Simulation summary

compound & space group & system & functional & result \\
\hline
HoOF & R-3m & temperature: 300 & DFT (PBEsol) & phonon contribution to the thermal conductivity along c at 300 K (Peierls–Boltzmann equation, GGA-PBEsol) 4.45 W/(m·K) \\
Th3Cd2C & Cmmm & (041) surface & r2SCAN meta-GGA & work function 3.06 eV \\
BaMg5Au3 & Cmcm & - & r2SCAN meta-GGA & crystallographic density D_x 6.62 g cm⁻³; energy above the convex hull of competing phases 21 meV atom⁻¹; cohesive energy per atom 2.85 eV per atom; density of states at the Fermi energy 0.53 per eV per atom \\
GaTa₄Si(100) surface & P4/mcc, tetragonal & - & r2SCAN meta-GGA & specific surface energy 2.84 J/m^2 \\